elementary step CH₃CH(CH₃)NCH* + O* → CH₃CH(CH₃)NC* + OH* on Ni(111) / harmonic transition-state theory on rev-vdW-DF2 (remark: this method missed its lab check on barriers) / log10 of the forward rate constant in s⁻¹ (200 °C, per site at unit coverages) 1.1 / log10 of the forward rate constant in s⁻¹ (300 °C, per site at unit coverages) 3.4 / log10 of the forward rate constant in s⁻¹ (400 °C, per site at unit coverages) 5.0 / log10 of the backward rate constant in s⁻¹ (300 °C, per site at unit coverages) 2.2
reaction cyclo[CH2CH2CHCHCH]* → CpH* + H* on Ni-terminated δ-Ni2Si(100) (axes b < a < c) / rev-vdW-DF2 / C-H distance in the transition state (breaking bond) 1.50 Å / magnitude of the transition state's imaginary frequency (rigid slab) 645 cm-1 / net Bader charge on the adsorbate in the transition state -0.20 e / zero-point correction to the forward barrier -0.12 eV
clean (110)-oriented NiAl surface, surface Al atom (bonded to 6 Ni and 4 Al, and to Cl of the adsorbate; level with the adsorbate-free surface's top heavy atom; one of 4 alike) beside reacted Cl2 (split into 2 × Cl (on Al and Ni)), adsorbed at a surface density of 1.08 × 10¹⁴ per cm² / r²SCAN ΔSCF on r²SCAN+rVV10 geometries (remark: its lab check passed, but had no case like this; other products may be lower) / core-level Al 2p3/2 binding-energy shift (relative to the substrate's own line) 0.18 eV / initial-state part of the Al 2p3/2 shift (relative to the substrate's own line) 0.46 eV / final-state (screening) part of the Al 2p3/2 shift (relative to the substrate's own line) -0.28 eV
amorphous Si₃N₄ surface with 4.3 NH₂ nm⁻² and 4.3 NH nm⁻², HfCl4 adsorbed on a full inhibitor layer of benzotriazole (bound by benzotriazole + NH2* → C6H4N3* + NH3; 3.4 per nm²), less one molecule per cell,, 1.16 nm² supercell / rev-vdW-DF2//r²SCAN+rVV10 (remark: not checked against measurements; one patch of a glass that a learned potential made; the slab has a lower form) / molecular adsorption energy (negative if bound) -1.07 eV